Simulation summary

r²SCAN-D4//ωB97X-D3(BJ) gives the gas-phase DEA channel TaF(NH2) + e⁻ → TaF⁻ + NH2 (remark: not checked against measurements; a ground state's spin is unsure) a thermodynamic threshold energy at 0 K of 3.95 eV.

scalar-relativistic ωB97M-V gives an isolated neutral Ag–In atom pair (lowest electronic state found, spin-unrestricted) (remark: unlike r2SCAN's) a Nα − Nβ at R = 0.6 Å of 2.

r²SCAN+rVV10//rev-vdW-DF2 predicts that dissociation of adsorbed BHOC(CH3)(CHC(CH3)(O)) into acac* and BH* on Ir(111) (acac: acetylacetonate) (remark: the same calculation in rev-vdW-DF2 missed its lab check) has a forward activation barrier from the adsorbed reactant of 0.69 eV.

rev-vdW-DF2 gives the CH2N(a) → CH2(a) + N(a) step on the C49-TiSi2(021) slab terminated by Si (bulk cell with a < c < b) (remark: not checked against measurements) a ΔrE for separately adsorbed species of -0.55 eV.

ωB97M(2)//PBE0-D3(BJ) predicts that the gas-phase reaction Nb2F10 → 2 NbF5 (remark: not checked against measurements) has a ΔH_diss at 298 K of 97.3 kJ mol⁻¹.

r²SCAN+rVV10//rev-vdW-DF2 gives Ni(CO)4 adsorbed on the Si-terminated NiSi2(111) surface (remark: the same calculation in rev-vdW-DF2 missed its lab check on binding energies) a harmonic ΔG_ads at 200 °C, 10 Pa of 0.78 eV, a harmonic ΔG_ads at 300 °C, 10 Pa of 1.02 eV and a harmonic ΔG_ads at 400 °C, 10 Pa of 1.25 eV.

r2SCAN predicts that a Zn atom (bonded to 6 O; 2.67 Å from the defect) at an O vacancy holding two H (charge +2; as one H on metal and a hydroxyl; the missing O was bonded to 3 In and 1 Ga; nearest metals Ga at 1.8 Å, In at 2.3 Å, In at 2.5 Å, In at 2.5 Å and Ga at 3.6 Å) in amorphous multicomponent oxide with In, Ga and Zn cations in a mole ratio of 2:1:2 (remark: such values missed their lab check; a learned potential made the glass) has a ⁶⁷Zn NMR quadrupolar coupling parameter C_Q of 15.6 MHz and an EFG tensor asymmetry of 0.44.

B2GP-PLYP-D3(BJ)//ωB97X-D3(BJ) predicts that the gas-phase ion-pair formation e⁻ + AlH3(py) → AlH3⁻ + pyridine⁺ + e⁻ (py: pyridine) (remark: not checked against measurements) has a thermodynamic threshold energy at 0 K of 10.12 eV.

CCSD(T)//ωB97X-D3(BJ) predicts that the electron-induced heterolytic cleavage CF4 → CF3⁺ + F⁻ in the gas phase (remark: not checked against measurements) has a thermodynamic threshold energy at 0 K of 11.25 eV.

r2SCAN gives the V(B)-O(N) associate in cubic boron nitride (charge -2) (remark: such values missed their lab check) an average change in nitrogen 1s binding energy from its perfect-crystal value for 3 atoms 2.1 Å from the defect center (initial-state approximation) of -3.85 eV and an average change in nitrogen 1s binding energy from its perfect-crystal value for 3 atoms 3.2 Å from the defect center (initial-state approximation) of -0.84 eV.

LC-ωPBE-D3(BJ)/SMD//B3LYP-D4 predicts that the aqueous cleavage of the Si-O bond of Si(OSiH3)(OH)2-OSiH3 (a cluster model of SiO2) by HF (4 further explicit waters, etchant at 1 mol/L, associative path) (remark: this method missed its lab check) has a relative Gibbs energy of the pre-reactive complex (25 °C, separated reactants as zero) of 21.7 kJ mol⁻¹, a Gibbs free energy change at 25 °C from the separated reactants to transition state 1 (Si-F bond-forming step) of 64.1 kJ mol⁻¹, a ΔG(INT1, adduct) at 25 °C relative to separated reactants of 44.5 kJ mol⁻¹, a Gibbs free energy of the second intermediate (adduct) relative to the separated reactants at 25 °C of 51.2 kJ mol⁻¹, a G_rel of the 3rd intermediate (adduct, T = 25 °C, zero at isolated reactants) of 47.0 kJ mol⁻¹ and a relative Gibbs energy of the post-reaction complex (25 °C, separated reactants as zero) of 21.0 kJ mol⁻¹.

RPBE//rev-vdW-DF2 gives SiCl2I2/MoSi2(10-11) (hexagonal phase, Si termination) (remark: the same calculation in rev-vdW-DF2 missed its lab check) an adsorption energy ΔE_ads (exothermic negative) of 0.29 eV and a formation energy w.r.t. HCl(g) + SiH4(g) + HI(g) + H2(g) of -2.21 eV.